r²SCAN+rVV10 run on triclinic BiSbCl4 (P1, No. 1) finished: mean atomic volume = 27.9 Å^3/atom
r²SCAN, averaged at 300 K run on rhombohedral AgCrS2 (silver chromium sulfide) (R3m, No. 160) finished: average hole effective mass = 2.10 m₀
r²SCAN+D4 run on Y2CI2 (R-3m) finished: minimum energy spacing between the highest and second-highest valence bands near the band edge = 0.00 eV, smallest principal effective mass of holes = 0.55 m₀, highest hole effective mass in any crystal direction = 5.42 m₀, VB1–VB2 splitting at the VBM = 0.00 eV, mean conduction-band effective mass parallel to the layers = 0.38 m₀
r2SCAN meta-GGA run on tetragonal NaPaN2 (sodium protactinium nitride) (I41/amd, No. 141) finished: theoretical density = 7.88 g/cm³, cohesive energy Ec = 5.68 eV per atom